First-principles data

At the TM level, Hf4ZrSe10 (space group C2/m) shows a calculated lowest direct bandgap of 0.946 eV.
According to HSE06+D3(BJ), a 2D sheet of HfZr2S3Te3 (space group P1) (1L) has a calculated lowest direct bandgap of 0.580 eV.
At the HSEsol level, the (010) BeCd2SeTe2 surface (space group Imm2) (4.3 Å slab) shows a calculated lowest direct bandgap of 2.415 eV.
According to rev-vdW-DF2, InSiTe3 (space group P-31m) has a calculated lowest direct bandgap of 0.574 eV.
At the HISS level, the (001) surface of Li2O (space group P42/mnm) (12.2 Å film) shows a calculated lowest direct bandgap of 5.148 eV.
According to DFT-HSE06, the (001) LaAl3O6 surface (space group C2/c) (8.2 Å slab) has a calculated lowest direct bandgap of 4.771 eV.
At the r2SCAN+D3(BJ) level, a 2D sheet of BiAs3S6 (space group P2_1/m) (2 layers thick) shows a calculated lowest direct bandgap of 1.069 eV.
According to DFT-HSE06, the (100) Cs2TiClBr5 surface (space group I4mm) (11.2 Å slab) has a calculated lowest direct bandgap of 2.685 eV.
At the DFT-PBEsol level, the (10-11) surface of diindium tritelluride (In2Te3) (space group R-3c) (6.1 Å slab) shows a calculated lowest direct bandgap of 0.785 eV. When bulk In2Te3 (F-43m) is measured, the smallest direct gap is 1.14 eV (298 K).
At the rVV10 level, a sheet of TiP2O6F2 (space group P-3m1) (3 layers) shows a calculated lowest direct bandgap of 2.291 eV.
According to HISS, a 2D sheet of W4SnS10 (space group Cm) (1L) has a calculated lowest direct bandgap of 0.282 eV.
According to DFT-r2SCAN, the (100) surface of cesium monouranate (Cs2UO4) (space group I4/mmm) (6.6 Å slab) has a calculated lowest direct bandgap of 0.720 eV.